First-principles data

With r2SCAN+rVV10, we obtain for the (100) surface of MnPdNiGa in I-4m2 (3.8 Å film) a work function of 4.32 eV. Calculations on the (001) surface of Nb2VAu2 in I4/mmm (22.8 Å film) with PBEsol yield a surface energy of 1.68 J/m2. Calculations on the (101) surface of ZrGeO4 in I41/a (4.4 Å film) with HSE06 yield a calculated band gap of 5.02 eV. Calculations on Bi2Se3O10 in C2/c with MACE-MPA-0+D3(BJ) (machine-learned potential) yield a formation energy of -1.19 eV/atom. Calculations on Pt4Cu3Al in C2/m with PET-OMat-S (machine-learned potential) yield a shear modulus (Hill average) of 61.93 GPa, a Young's modulus (Hill average) of 167.5 GPa, an elastic constant C11 of 266.9 GPa, an elastic constant C12 of 139.8 GPa, an elastic constant C13 of 172.2 GPa and an elastic constant C33 of 207.8 GPa. With HSE06, we obtain for oxygen substituting for nitrogen in B2La3N4 in Immm (sublattice concentration 1/16) a density of states within about 0.4 eV of the Fermi level of 0.110 states/eV per atom. Calculations on MnZn4Zr in F-43m with PBEsol yield a shear modulus (Hill average) of 75.84 GPa, a Young's modulus (Hill average) of 189.1 GPa, an elastic constant C11 of 226.3 GPa, an elastic constant C12 of 73.27 GPa, an elastic constant C44 of 75.38 GPa and a Poisson's ratio (Hill average) of 0.246. With LDA, we obtain for the (100) surface of Tl2ZnF4 in I4/mmm (8.2 Å film) a calculated band gap of 3.69 eV. Calculations on a neutral gallium vacancy defect (site 1 of 3) in Ba4Ga3Ge in Pmm2 (vs. pure elements, 32 atoms/cell) with PBEsol yield a formation energy of 1.15 eV. With SCAN+rVV10, we obtain for Ag5Cu4 in Fmm2 a density of states within about 0.2 eV of the Fermi level of 0.254 states/eV per atom. Calculations on CdS2SeZn2 in R3m with r²SCAN yield a volume of 22.4 Å³/atom. With r²SCAN, we obtain for the (001) surface of ScBiO3 in P21/c (11.3 Å film) a surface energy of 0.49 J/m2. With HSE12s, we obtain for neutral antisite tin on the iridium sublattice in CoIr2Sc3Sn3 in P-62m (27 atoms per supercell) (remark: doubtful) a density of states within about 0.4 eV of the Fermi level of 0.245 states/eV per atom. With MACE-MPA-0 (machine-learned potential), we obtain for BaO8Pb3V2 in Amm2 a volume of 14.8 Å³/atom. With HSE06, we obtain for a (100)-oriented Hf2Te3 surface in P21/m (13.9 Å thick layer) (remark: doubtful) a calculated smallest direct gap of 0.347 eV. With HSE06, we obtain for Ag3Bi2FrK2 in R-3m a density of 6.074 g/cm³, a mean distance to the nearest neighbour of 3.201 Å, a lattice constant a of 6.432 Å, a lattice constant c of 23.87 Å and a mean distance from Ag to its 2 nearest neighbours of 2.803 Å. With rMGGAC, we obtain for gold substituting for magnesium in H6Mg2Sr in P4/mmm (sublattice concentration 1/8) a net spin moment of the cell of 1 μB and a largest spin moment on one atom of 0.285 μB. Calculations on a neutral lanthanum vacancy defect in CaCu4La2Si4 in Immm (vs. pure elements, 33 atoms/cell) with LDA (remark: doubtful: it includes the strain energy of another functional's geometry) yield a formation energy of 4.88 eV. With r2SCAN+SOC, we obtain for the (100) surface of YPdAuAg in I-4m2 (6.2 Å film) a work function of 3.80 eV. With r2SCAN+rVV10, we obtain for a neutral Ge vacancy (next to 4 Ni and 4 Pt) in Pt3Ni3Ge4 in Amm2 (30-atom cell) a density of states within about 0.4 eV of the Fermi level of 0.428 states/eV per atom. Calculations on a (11-20)-oriented Ir2Rh7 surface in P-31m (9.3 Å thick layer) with HSE06 (remark: doubtful: it includes the strain energy of another functional's geometry) yield a surface energy of 2.67 J/m2. With HSE06, we obtain for I6KPb2Rb in R3 a calculated widest gap near the Fermi level of 2.567 eV and a calculated gap between filled and empty levels of 2.567 eV. With PBEsol, we obtain for titanium substituting for tantalum (site 2 of 3) in N7NbTa6 in Pm (sublattice concentration 1/12) a substitution energy of -0.55 eV. Calculations on α-MoB2 in P6/mmm with vdW-DF-cx yield a density of states within about 0.4 eV of the Fermi level of 0.502 states/eV per atom.